## monoclinic hafnia, O self-interstitial paired with Ti substituting for Hf (O(i)–Ti(Hf)), in its lowest form at each charge
DFT-HSE06 results
remark: not checked against measurements
ΔE_form at ε_vol = -1.5% (hydrostatic), q = -2, EF at VBM: -60 meV
ΔE_form at ε_vol = +1.5% (hydrostatic), q = -2, EF at VBM: 90 meV
formation energy at -2% (001) biaxial strain relative to the unstrained crystal, charge state -2, Fermi level at the valence band maximum: -111 meV
formation energy at +2% (001) biaxial strain relative to the unstrained crystal, charge state -2, Fermi level at the valence band maximum: 153 meV
ΔEf (q = -2, EF = E_VBM) at -1% strain under uniaxial stress along [100]: -31 meV
ΔEf (q = -2, EF = E_VBM) at +1% strain under uniaxial stress along [100]: 42 meV

## InGaZnO4 (amorphous, low density, 5.53 g/cm³), O atom (bonded to 2 Ga and 2 Zn at 1.84 to 2.47 Å), defect-free, quenched sample 3
LAK on r²SCAN geometries results
remark: such values missed their lab check; a learned potential made the glass
¹⁷O quadrupole coupling C_Q (eQV_zz/h): -3.91 MHz

## reaction [MoO2(OH)2(H2O)] + C3H6O3 ⇌ [MoO2(C3H5O3)(OH)(H2O)] + H2O in aqueous solution, ligand, in any protonation state: L-lactate
PBE0-D3(BJ)/SMD//B3LYP-D4 with no outer waters results
remark: not checked against measurements, and ωB97M-V/SMD's mean absolute error on binding constants is 8.1 log units
log Keq at 25 °C: 1.1

## amorphous SiO2 with 4.1 Si-CH3 groups/nm², Cl atom (in Cl3Zr; bonded to Zr; one of 3 alike) of reacted ZrCl4 (split into Cl3Zr (on O) and Cl (on Si)), coverage 0.69 per nm²
PBEsol ΔSCF on r²SCAN+rVV10 geometries results
remark: not checked against measurements; one small patch, and a learned potential made the glass; other products may be lower
Cl 2p3/2 core-level shift with respect to Zr-bound Cl in gaseous ZrCl4: -1.49 eV

## perovskite-type SrSnO3, (001) film at -1% biaxial strain, space group P21/m
r²SCAN+rVV10 results
remark: not checked against measurements
effective number of neighbours coordinating tin: 6
maximum displacement of tin atoms from their ideal sites: 0.00 Å
maximum displacement of oxygen atoms from their ideal sites: 0.42 Å

## gas-phase dissociative electron attachment e⁻ + TiCl(OMe)2 → TiCl(OMe) + OCH3⁻
CCSD(T)//ωB97X-D3(BJ) results
remark: not checked against measurements
0 K thermochemical threshold energy: 3.28 eV

## the reaction CH3N(CH3)CH2C(CH2)O* + O* → CH3N(CH2)CH2C(CH2)O* + OH* on Cu(111)
r²SCAN+rVV10//rev-vdW-DF2 results
remark: not checked against measurements
reaction energy with each species adsorbed separately: 0.07 eV

## cubic silicon (space group Fd-3m), oxygen interstitial at a coherent twin boundary (CTB) lying on (111), charge 0, relative to its lowest site in the bulk
PBEsol on rescaled r²SCAN geometries (VASP) results
remark: not checked against measurements
relative energy of the site adjacent to 2 silicon atoms at a distance of 0.0 Å from the middle of the fault: 0.012 eV

## cubic indium(III) phosphide (space group F-43m), Se substituting for P (Se(P)), charge +1, no free-carrier scattering, 1e20 defects/cm³
PBEsol (partly with r²SCAN force constants) + T-matrix and Boltzmann transport results
remark: the same calculation in r2SCAN missed its lab check on dopants that give free carriers; the defect's scattering is probably a little low
average phonon-defect scattering rate at 0.5 THz due to force-constant changes only: 0.0067 ns⁻¹
average phonon-defect scattering rate at 1 THz due to force-constant changes only: 0.26 ns⁻¹
average phonon-defect scattering rate at 1.5 THz due to force-constant changes only: 6.7 ns⁻¹
average phonon-defect scattering rate at 2 THz due to force-constant changes only: 16 ns⁻¹
average phonon-defect scattering rate at 3 THz due to force-constant changes only: 2.3 ns⁻¹

## reaction Al(dmap)Cl2* → Al(dmap)Cl* + Cl* on Al-terminated θ-CuAl2(001), dmap: 1-dimethylamino-2-propoxide
optB88-vdW//rev-vdW-DF2 results
remark: this method puts whole depositions too far uphill
reaction energy with each species adsorbed separately: 0.06 eV

## process HfCl2(g) + e⁻ → HfCl(g) + Cl⁺(g) + 2e⁻
r²SCAN-D4//ωB97X-D3(BJ) results
remark: not checked against measurements
0 K thermochemical threshold energy: 18.43 eV

## cubic In4AsP3 (space group P-43m), interstitial Zn atom (Zn(i)), an ordered alloy
DD-RSH-CAM results
remark: a lower state may be missing; a further charge may be stable; this method missed its lab check
highest stable charge state: 2 e
lowest stable net charge: 0.00 e